First-principles data

Compound  Case  Functional  Remark  Diffusivity activation energy (Ea) [eV]
single F atom inserted into amorphous Ti₃₅Al₁₅N₅₀  in one cell, at the highest saddle of the easiest endless path, with nearby atoms Ti 2.00, Al 2.27, N 2.28 Å away, without zero-point energy  r²SCAN  not checked against measurements; a most stable site has a host atom moved to another place, and a lower one may have been missed; for H in metallic glasses such barriers are mostly above the measured ones; a learned potential made the glass  2.46